{"compound": "In3Ga2N5", "space_group": "R-3m", "system": "on the lattice of Sc3Ga2N5", "method": "DFT-PBE", "mean electron effective mass [m_e]": 0.24}
{"compound": "Zn3InScO6", "space_group": "R3m", "system": "+3% uniaxial strain along [11-20]", "method": "DFT-PBEsol", "mean electron effective mass [m_e]": 0.26}
{"compound": "LiBO2", "space_group": "No. 14", "method": "DFT-r2SCAN", "mean electron effective mass [m_e]": 0.63}
{"compound": "Zr3SiO8", "space_group": "C2/m", "method": "DFT-PBEsol", "mean electron effective mass [m_e]": 0.71}
{"compound": "CdMg4O5", "space_group": "No. 71", "system": "external pressure of 2 GPa", "method": "DFT-PBEsol", "mean electron effective mass [m_e]": 0.32}
{"compound": "ScGe2SbTe5", "space_group": "P3m1", "system": "+1% biaxial strain in the (10-10) plane, other dimensions held", "method": "DFT (LDA)", "mean electron effective mass [m_e]": 0.22}
{"compound": "cubic CdF2", "observed": "electron mass 0.4 m_e", "method": "DFT-PBE", "mean electron effective mass [m_e]": 0.38}
{"compound": "nitratine (NaNO3)", "system": "sheared by +1.5% between the [0001] and [11-20] axes", "method": "DFT (LDA)", "mean electron effective mass [m_e]": 2.27}
{"compound": "Ti2HfSiO8", "space_group": "No. 12", "system": "biaxial ε_∥ = -2%, (001) plane", "method": "DFT-PBE", "mean electron effective mass [m_e]": 1.07}
{"compound": "cubic perovskite SnPbO3", "method": "revTPSS", "mean electron effective mass [m_e]": 0.24}
{"compound": "SnAl2MgO6", "space_group": "No. 155", "method": "DFT (LDA)", "mean electron effective mass [m_e]": 0.33}
{"compound": "19H-SiC", "observed": "SiC (α, wurtzite, P63mc): electron mass 0.6 m_e", "method": "DFT-r2SCAN", "mean electron effective mass [m_e]": 0.41}